Computed values

Formula  Case  Method  Remark  Result
F-doped silicon oxide (SiOF) with 7 at.% F (amorphous Si<sub>36</sub>F<sub>8</sub>O<sub>68</sub> model)  reaction Si-O + H2S → Si-SH + H-O of one molecule with one Si-O bond, at one 1.59 Å bond picked as typical, with the attacked Si bonded to 1 F and 3 O, and the leaving O to 2 Si at an angle of 153° to the bond  PBE0-D3(BJ) on r2SCAN+rVV10 geometries  the glass is a bond-switching model  theoretical gamma-point energy gap of the simulation cell before exposure to the molecule 8.41 eV; theoretical zone-centre energy gap of the cell before the neighbouring molecule reacts 6.16 eV
GaAs(110) with all Ga on-top sites singly occupied by OH and all As on-top sites by H  band of the Mo-Cl stretch of Cl bonded to Mo (mixed with the skeletal bend at Mo bonded to Cl and three O; one mode per cell) at the reacting site after the step O-H* + MoO2Cl2 → O-MoO2Cl* + HCl, cell covering 1.4 square nanometres  r2SCAN+rVV10  the product may have lower forms  harmonic frequency 446 cm⁻¹; harmonic wavenumber after deuteration (H → D) 448 cm⁻¹
w-AlN  point defect Sb<sub>N</sub>, spin-polarized, total moment 1 μB at charge state +1 and 0 μB at charge state 0  r²SCAN  such values missed their lab check  emission linewidth at 0 K for electron capture by the +1 charge state 0.50 eV
indium zinc oxide (amorphous, 1 In per 5 Zn)  O atom (bonded to 1 In and 3 Zn at 1.97 to 2.10 Å), pristine structure from quench run 6  LAK on r2SCAN geometries  such values missed their lab check; a learned potential made the glass  ¹⁷O NMR quadrupolar coupling parameter C_Q 2.47 MHz
aqueous oxidation of the Ge-Si bond of Ge(OH)-Si at a corner of a ten-atom cage cut from silicon and capped with H, as on a (111) face, with Si elsewhere (a cluster model of SiGe) by H2O2  3 addl. explicit H2O, 1 M etchant, alt. path (not lowest found), stepwise oxidation  r2SCAN-D4/SMD//B3LYP-D4  this method missed its lab check; ωB97M-V's barriers for Ge and SiGe are far above those from measured etch rates  activation free energy at 25 °C (largest rise from the reactants or any earlier minimum) 57.6 kJ/mol
Σ7 (111) twist GB in fcc Cu containing Ni  substitutional solute on the Cu site, 2.58 atoms nm⁻²  PBEsol + Landauer transport  the same calculation in r2SCAN missed its lab check on pure metals' clean boundaries; the solute hardly binds there; the solute's site lies off the boundary plane; the solute changed the boundary's structure; may not be converged  RA_doped − RA_clean 0.052 fΩ m²; Sharvin-corrected specific resistance 0.158 fΩ m²; mean electron reflectivity 15.0 %; area-normalized Landauer conductance 0.9473 ×10¹⁵ S/m²
gas-phase formation of Ta(PH<sub>2</sub>)Br<sub>4</sub> and HBr from TaBr<sub>5</sub> and PH<sub>3</sub> by protonolysis  -  ωB97M-V//ωB97X-D3(BJ)  this method missed its lab check on activation energies  singlet TS enthalpy relative to isolated reactants (T = 298 K) 85.2 kJ/mol
additional H atom in a-Ru<sub>70</sub>Ta<sub>30</sub>  mean of per-cell values, not corrected for tunneling  PBEsol + harmonic transition-state theory on rescaled r2SCAN geometries and vibrations  the same calculation in r2SCAN missed its lab check on diffusion barriers; for H in metallic glasses such barriers are mostly above the measured ones; a learned potential made the glass; may be off by several orders of magnitude  decadic logarithm of the 25 °C diffusion constant in m²/s -16.9; decadic logarithm of the 100 °C diffusion constant in m²/s -14.8; decadic logarithm of the 400 °C diffusion constant in m²/s -11.2